crystal & space group & system & theory & computed band-gap energy [eV] \\
\hline
MnCo2Al & Fm-3m, cubic & (111) plane strained biaxially by +1.2% & r2SCAN & 0.0 \\
AgAuCu2Sn8 & I4/mmm & - & HSE06 & 0.0 \\